Calculated properties

According to DFT-r2SCAN, Cs2Sr2BiAsO6 in No. 4 has a G of 11 GPa and a Young's modulus of 29 GPa.

At the r2SCAN+U+rVV10 level, manganous chloride in No. 227 shows a G of 15 GPa and a Young's modulus of 37 GPa.

According to r2SCAN+rVV10, Ga8Sn3Te17 in No. 75 has a G of 19 GPa and a Young's modulus of 45 GPa.

According to DFT-r2SCAN, Sc3AlN2 in P63/mmc has a G of 100 GPa and a Young's modulus of 241 GPa.

According to DFT-PBEsol, BaNi4 in No. 147 has a G of 19 GPa and a Young's modulus of 51 GPa.

At the r2SCAN+rVV10 level, discandium trisulfide in No. 70 shows a G of 43 GPa and a Young's modulus of 106 GPa.

According to DFT-r2SCAN, MoO3 in P63/m has a G of 27 GPa and a Young's modulus of 67 GPa.

At the DFT-r2SCAN level, trisilicon tetranitride in No. 174 shows a G of 143 GPa and a Young's modulus of 359 GPa. Measurements on Si3N4 (P63/m) find a Young's modulus of 290 GPa (hot-pressed engineering ceramic). Measurements on Si3N4 (β, P63/m) find a shear modulus of 122 GPa (ceramic, hot-pressed, directional average).